Computed values

PbZrO3 (lead zirconate) (Pbam, orthorhombic), interstitial Ag atom (Ag_i), atoms exchanged with reservoirs of the pure elements | r2SCAN with HSE06 band edges (remark: a lower state may be missing; not checked against measurements) | defect formation energy at mid-gap 2.31 eV | defect charge state q (E_F at midgap) 1 e
hawleyite (cadmium sulfide), Be incorporated on the Cd sublattice (BeCd), atoms exchanged with reservoirs of the pure elements | rev-vdW-DF2 with HSE06 band edges (remark: not checked against measurements) | defect formation energy at mid-gap -0.51 eV | defect charge state q (E_F at midgap) 0.00 e
ordered In0.25Al0.75P (P-43m, cubic), Se incorporated on the P sublattice (SeP), ordered alloy, elemental reference states for all atomic chemical potentials | rev-vdW-DF2 with HSE06 band edges (remark: not checked against measurements) | defect formation energy at mid-gap -0.23 eV | defect charge state q (E_F at midgap) 1 e
GeAsSe (Pnna), Bi on Se's site, with the pure elements as reservoirs | r2SCAN+rVV10 with HSE06 band edges (remark: not converged with the cell's size; not checked against measurements) | defect formation energy at mid-gap 1.57 eV | defect charge state q (E_F at midgap) 0.00 e
ordered Mg0.5Zn0.5O (Pmc21, orthorhombic), Li incorporated on the Mg sublattice (LiMg), ordered alloy, elemental reference states for all atomic chemical potentials | DFT-HSE06 (remark: a lower state may be missing; not checked against measurements) | defect formation energy at mid-gap 2.98 eV | defect charge state q (E_F at midgap) -1 e | E_f(q = +1, E_F = E_VBM) 3.62 eV | E_f(q = 0, E_F = E_VBM) 4.12 eV | E_f(q = -1, E_F = E_VBM) 4.91 eV
Ge4SeS3 (P-1), interstitial Cu, an ordered alloy, with the pure elements as reservoirs | rev-vdW-DF2 with HSE06 band edges (remark: a lower state may be missing; not checked against measurements) | defect formation energy at mid-gap 0.82 eV | defect charge state q (E_F at midgap) 1 e
ordered In0.25Al0.75As (P-43m, cubic), Ge incorporated on the As sublattice (GeAs), ordered alloy, elemental reference states for all atomic chemical potentials | rev-vdW-DF2 with HSE06 band edges (remark: not checked against measurements) | defect formation energy at mid-gap 1.27 eV | defect charge state q (E_F at midgap) -1 e
ordered Mg0.125Zn0.875Se (F-43m, cubic), N incorporated on the Se sublattice (NSe), ordered alloy, 16e site, 3 Zn + 1 Mg neighbours at a mean 2.47 Å, pure elements as reservoirs | DFT-HSE06 (remark: not checked against measurements) | defect formation energy at mid-gap 2.54 eV | defect charge state q (E_F at midgap) -1 e | E_f(q = -1, E_F = E_VBM) 3.78 eV
rhombohedral Bi2Te3 (R-3m), interstitial Co, with the pure elements as reservoirs | r2SCAN+rVV10 with HSE06 band edges (remark: a lower state may be missing; not checked against measurements) | defect formation energy at mid-gap 0.97 eV | defect charge state q (E_F at midgap) 1 e
anosovite-type tantalum(V) nitride, Se incorporated on the N sublattice (SeN), Wyckoff position 8f, coordinated by 3 Ta at 2.01 Å on average, all Δμ = 0 | DFT-HSE06 (remark: not checked against measurements) | defect formation energy at mid-gap 1.59 eV | defect charge state q (E_F at midgap) 1 e | E_f(q = +3, E_F = E_VBM) -1.67 eV | E_f(q = +1, E_F = E_VBM) 0.46 eV
ordered AlSb0.5As0.5 (P-4m2, tetragonal), P incorporated on the Sb sublattice (PSb), ordered alloy, elemental reference states for all atomic chemical potentials | rev-vdW-DF2 with HSE06 band edges (remark: not checked against measurements) | defect formation energy at mid-gap -1.05 eV | defect charge state q (E_F at midgap) 0.00 e
ordered In0.5Al0.5P (P-4m2, tetragonal), Mg incorporated on the Al sublattice (MgAl), atoms exchanged with reservoirs of the pure elements | rev-vdW-DF2 with HSE06 band edges (remark: not checked against measurements) | defect formation energy at mid-gap 0.31 eV | defect charge state q (E_F at midgap) -1 e